Calculations on the (110) surface plane of cadmium telluride (9.1 Å film) with DFT-PBEsol yield a surface energy of 0.27 J/m².
Calculations on the (10-10) surface plane of hcp aluminum (No. 194) (9.8 Å film) with EAM (force field) yield a surface energy of 0.90 J/m². In the lab, Al (Fm-3m) shows a mean surface energy of 1.08 J/m² (solid at melting point).
With DFT-PBEsol, we obtain for the (110) surface of quaternary Heusler VFeCoAl (F-43m) (4.0 Å film) a surface energy of 2.54 J/m².
Calculations on the (110) surface plane of TiHf2C3 (No. 139) (9.0 Å film) with DFT-r2SCAN yield a surface energy of 1.78 J/m².
With DFT-PBEsol, we obtain for the (10-10) surface plane of aluminum nitride (16.2 Å film) a surface energy of 2.32 J/m².
With DFT-PBE, we obtain for the (110) surface plane of MoTiSi4 (No. 22) (6.1 Å film) a surface energy of 2.31 J/m².
Calculations on the (110) surface plane of Heusler SnCo2Ti (4.2 Å film) with DFT-PBE (remark: doubtful: it includes the strain energy of another functional's geometry) yield a surface energy of 1.61 J/m².
With MACE-MPA-0 (machine-learned potential), we obtain for the (11-20) surface of NaCrS2 (P-3m1) (3.5 Å film) a surface energy of 0.46 J/m².
With DFT-PBEsol, we obtain for the (010) surface plane of Al3Ga2 (No. 71) (10.3 Å film) a surface energy of 0.84 J/m².
With PET-MAD-S 1.6 (machine-learned potential), we obtain for the (11-20) surface plane of SnNaP (No. 186) (3.8 Å film) a surface energy of 0.59 J/m².
With rigid-ion Morse (force field), we obtain for the (100) surface of SnGeO4 (P-421m) (9.2 Å film) a surface energy of 2.04 J/m².
Calculations on the (110) surface plane of NiPtGeSi (No. 99) (4.7 Å film) with PET-OMat-S (machine-learned potential) yield a surface energy of 0.66 J/m².
Calculations on the (11-20) surface plane of InGaPSb (No. 160) (8.5 Å film) with DFT-PBEsol yield a surface energy of 0.58 J/m².
Calculations on the (100) surface plane of BiLiSeTe (No. 31) (8.9 Å film) with DFT-PBEsol yield a surface energy of 0.27 J/m².
Calculations on the (001) surface plane of MoTaO4 (No. 14) (9.9 Å film) with DFT-r2SCAN (remark: doubtful: it includes the strain energy of another functional's geometry) yield a surface energy of 1.16 J/m².
Calculations on the (110) surface plane of indium(III) antimonide (7.0 Å film) with DFT (LDA) (remark: doubtful: it includes the strain energy of another functional's geometry) yield a surface energy of 0.57 J/m².
Calculations on the (110) surface plane of Al4Pt (No. 87) (13.1 Å film) with PET-OMAD-S (machine-learned potential) yield a surface energy of 0.83 J/m².
Calculations on the (001) surface of Al2Cu (P2/m) (6.5 Å film) with DFT-PBEsol yield a surface energy of 1.08 J/m².
With PET-OMat-S (machine-learned potential), we obtain for the (11-20) surface of CoAgCu2Al6 (P3m1) (6.2 Å film) a surface energy of 1.16 J/m².
Calculations on the (001) surface of MnAl12 (Im-3) (7.4 Å film) with WC (remark: doubtful: it includes the strain energy of another functional's geometry) yield a surface energy of 1.25 J/m².
Calculations on the (110) surface plane of zinc blende aluminium phosphide (No. 216) (5.8 Å film) with DFT-r2SCAN (remark: doubtful: it includes the strain energy of another functional's geometry) yield a surface energy of 1.11 J/m².
With DFT (LDA), we obtain for the (11-20) surface plane of AlTi2N (No. 194) (6.0 Å film) (remark: doubtful: it includes the strain energy of another functional's geometry) a surface energy of 2.57 J/m².
Calculations on the (10-10) surface of w-BN (P63mc) (6.6 Å film) with non-SCC DFTB+LJ (tight binding) yield a surface energy of -1.95 J/m².
Calculations on the (10-11) surface of trigonal Te (P3121) (5.3 Å film) with TPSS (remark: doubtful: it includes the strain energy of another functional's geometry) yield a surface energy of 0.44 J/m².